Pd4Ni2Ge3 (Amm2) by r2SCAN meta-GGA => ΔHf -0.44 eV atom⁻¹
TiCoNiSi6 (I4mm), (1 0 0) surface, 5.5 Å thick layer by DFT (PBE) (remark: doubtful) => DOS within ~0.2 eV of EF 0.488 states/eV per atom
Mg2CdZn2S5 (R3m), (11-20) surface, 5.9 Å thick layer by DFT (PBE) => VBM depth below vacuum 6.02 eV
ZrTi4N5 (I4/m) by PW91 => DOS within ~0.2 eV of EF 0.430 states/eV per atom